Simulation summary

Crystal  Symmetry  Case  Functional  Remark  Result  measured
NbW₅  Cmmm  -  GGA-PBEsol  -  longest W bond length in the first coordination shell 3.216 Å  -
ordered Zr₀.₅Ti₀.₅VN₂  P2/m  (001) in-plane biaxial strain of -2.4%  r²SCAN  doubtful  unit cell dimension a 5.055 Å; length of lattice vector b 2.966 Å; unit-cell parameter c 5.343 Å; ρ_calc 6.512 g/cc; avg. NN distance rNN 2.083 Å; smallest first-neighbour distance of zirconium 2.184 Å  -
Sr₂RuSnO₆  P4/mmm  -  SevenNet-l3i5 (machine-learned potential)  -  second-order elastic constant C44 61.16 GPa; Poisson's ratio (Voigt–Reuss–Hill average) 0.300; aggregate compressional wave velocity VP 6.349 km/s; vt (polycrystal) 3.394 km/s; Debye temperature (elastic) 476.1 K  -
YNbO₄  Cmmm  -  GGA-PBE  -  CBM effective mass 0.86 m₀  -
ErNiGa₄  Cmcm  -  GGA-PBE  -  volume per atom 17 Å^3/atom  -
zincblende GaN  F4̄3m  (110) in-plane biaxial strain of +3%  r²SCAN+D4  -  CBM effective mass 0.15 m₀  unstrained GaN (zincblende, F-43m): electron mass 0.15 m_e
BaSrRuPbO₆  I4̄  -  r²SCAN  -  D(E) averaged from about 0.2 eV below to about 0.2 eV above EF 0.187 states/eV per atom; near-EF spin polarization 5.15 %; max. atomic spin moment ms 1.893 μ_B  -
In2PAs  P3m1  -  PBE+D3(BJ)  -  frequency of the lowest Γ-point optical mode (negative values denote imaginary frequencies) 42.11 1/cm  -
BiInSe₂Te  -  isolated sheet  GGA-PBEsol  doubtful  electron affinity (EA) 4.9 eV  -
ordered Sn₀.₂₅Si₀.₇₅  P3m1  -  r²SCAN  -  unit cell dimension a 4.033 Å; unit-cell parameter c 13.32 Å; ρ_calc 3.592 g/cc; avg. NN distance rNN 2.417 Å  -
ordered Ta₀.₂₅Nb₀.₇₅Se₂  P2/m  uniaxially strained by -1.5% along [100]  GFN1-xTB (tight binding)  -  volume per atom 18 Å^3/atom  -
LaPt₃B  P6/mmm  -  PET-OMat-S (machine-learned potential)  -  ΔEf -0.8 eV per atom  -
ordered In₀.₁₂₅Al₀.₈₇₅  R3̄m  -  PET-MAD-S 1.6 (machine-learned potential)  -  ΔEf 0.1 eV per atom  -
InGa₅As₆  P3m1  uniaxially strained by -2% along [0001]  MACE-MPA-0+D3(BJ) (machine-learned potential)  -  frequency of the lowest Γ-point optical mode (negative values denote imaginary frequencies) 31.39 1/cm  -
CuAlCl₄  P2/m  uniaxially strained by +1.2% along [100]  HSE06  doubtful: it includes the strain energy of another functional's geometry  energy relative to the unstrained structure -2.187 meV/atom  -
MoSeTe  P3̄m1  -  rev-vdW-DF2  -  volume per atom 23 Å^3/atom  -